Simulation summary

the reaction Sc(Cp)* + H* → Sc* + CpH* on Al/Sc-terminated Al3Sc(111) was studied in rev-vdW-DF2 (remark: the saddle is only one stage's, and another may be higher; DFT didn't follow the whole path), where its Sc-C bond length in the transition state (breaking bond) equals 4.57 Å, its C–H distance in the transition state, forming bond equals 1.10 Å, its ν‡ (magnitude of the imaginary frequency, fixed slab) equals 51 cm^-1, its net atomic Bader charges summed over the adsorbate in the transition state equals -0.42 e and its E<sub>ZPE</sub>(TS) − E<sub>ZPE</sub>(IS) equals 0.09 eV.